Computed values

* trigonal Mg<sub>5</sub>ZnO<sub>6</sub> [P31m, no. 157], +3% biaxial strain in the (10-10) plane: DFT-PBEsol strain energy 11.40 meV/atom, half-trace of the in-plane stress tensor (compression negative) 5.475 GPa
* 24R-ZnS [R3m, no. 160], -1.5% biaxial strain in the (11-20) plane: Stillinger-Weber (force field) strain energy 2.934 meV/atom, half-trace of the in-plane stress tensor (compression negative) -1.693 GPa
* orthorhombic AgCuSe [Cmcm, no. 63], +5.4% shear strain between [001] and [100]: DFT-PBEsol strain energy 2.464 meV/atom, stress in shear 0.777 GPa
* Ag2CuAl [P3m1], +1.6% uniaxial strain along [11-20], other dimensions held: PET-MAD-S 1.6 (machine-learned potential) strain energy 1.830 meV/atom, uniaxial stress σ (positive in tension) 2.249 GPa
* rhombohedral Ti<sub>2</sub>NbTa<sub>2</sub>C<sub>5</sub> [R3m, no. 160], -1.5% biaxial strain in the (0001) plane: PET-MAD-S 1.6 (machine-learned potential) strain energy 6.920 meV/atom, half-trace of the in-plane stress tensor (compression negative) -6.955 GPa
* In3P2As [P3m1], +2% biaxial strain in the (0001) plane, other dimensions held: GFN1-xTB (tight binding) strain energy 9.113 meV/atom, half-trace of the in-plane stress tensor (compression negative) 2.575 GPa
* monoclinic TaSnSe<sub>4</sub> [P2/m, no. 10], +3% uniaxial strain along [001]: DFT (LDA) (remark: doubtful: it includes the strain energy of another functional's geometry) strain energy 7.849 meV/atom
* rhombohedral Na<sub>2</sub>SnWO<sub>6</sub> [R-3, no. 148], +0.75% biaxial strain in the (0001) plane: PET-OMAD-S (machine-learned potential) strain energy 1.126 meV/atom, half-trace of the in-plane stress tensor (compression negative) 2.005 GPa